Calculated properties

With r2SCAN with HSE06 band edges, we obtain for a Tb_Sr center in SrCuTeF (P4/nmm, tetragonal) a zero-phonon energy for hole capture at a centre of charge 0 of 1.62 eV, a Franck–Condon shift for hole capture at charge 0 of 0.58 eV, a mean phonon energy Eph for capture of a hole by the 0 charge state of 15 meV, a classical barrier for nonradiative hole capture in charge state 0 of 0.48 eV, a photoluminescence peak energy for radiative recombination of a valence-band hole with the defect in charge state 0 of 1.05 eV and a full width at half maximum of the emission band at 300 K for hole capture at charge 0 of 0.41 eV.
With r2SCAN, we obtain for the ZrNb3(PO4)6(01-15) surface (R3, rhombohedral) (O-terminated, with O and ZrO beneath and, on the other side, PO-terminated, with 2 O beneath) an averaged surface energy E_surf of 1.08 J/m^2 and a mean direction-averaged surface stress (tensile positive) of 0.7 N/m.
Calculations on a V_Bi center in BaBi2B4O10 (P2_1/c, monoclinic) (Wyckoff 4e, x = 0.27, y = 0.65, z = 0.63) with r2SCAN with HSE06 band edges yield a zero-phonon line for electron capture in charge state -2 of 2.32 eV, a Franck-Condon shift dFC for capture of an electron by a center of charge -2 of 1.17 eV, an avg. phonon energy (e⁻ capture at q = -2) of 105 meV, a classical nonradiative multiphonon (NMP) barrier for electron capture in charge state -2 of 0.28 eV, an emission peak energy for radiative electron capture in charge state -2 of 1.15 eV and an emission FWHM at 300 K for electron capture in charge state -2 of 0.84 eV.
Calculations on a C_O center in Sr2PO3N (Pnma, orthorhombic) (Wyckoff position 8d at (0.23, 0.53, 0.33)) with r2SCAN with HSE06 band edges yield a full width at half maximum of the emission band at 300 K for hole capture at charge -2 of 0.64 eV.
Calculations on the Cs2S2O6(10-10) surface (P6_3mc, hexagonal) (terminated by Cs (out of CsS2), with O, 2 O, 2 S (out of CsS2) and 2 O beneath) with r2SCAN yield a mean tensile surface stress (τ11 + τ22)/2 of 0.2 N/m.
With r2SCAN, we obtain for the LaScPt2Si2(10-10) surface (P-3m1, trigonal) (terminated by a half-occupied layer of LaSc, with PtSi beneath) an electron work function of 2.37 eV.
Calculations on a V_Si center in Ga2SiS (I-42d, tetragonal) with r2SCAN with HSE06 band edges (remark: further charges may be stable) yield a trap level Et − Ev (2+/0) of 0.33 eV, a trap depth Ec − Et (2+/0) of 1.78 eV, a trap level Et − Ev (0/2−) of 1.00 eV and a trap depth Ec − Et (0/2−) of 1.11 eV.
With r2SCAN with HSE06 band edges, we obtain for C on O's site in Y3ONS2 (C2/m) (in the growth that favours it most) (remark: further charges may be stable) a defect formation energy at mid-gap of 2.17 eV.